Calculated properties

Formula	Case	Theory	Remark	Minimum Cl-Ni distance from the solute [angstrom]	Minimum Cl-O distance from the solute [angstrom]	Bader charge of the chlorine solute [e]	Volume of the Voronoi polyhedron around the Cl solute [Å^3]
Al-site Cl at the coincidence interface of NiAl(110) on O-terminated α-quartz SiO2(0001)	optimal segregation site, A = 1.74 nm² per solute, coincidence lattice of 15:8 surface meshes, azimuthal rotation 30°, SiO2 strained by 2.9% and 0.8%	r2SCAN	an idealized interface, with no sites tried inside the SiO2; the partner has distorted; a lower, rearranged form isn't counted	2.18	2.94	-0.55	19.6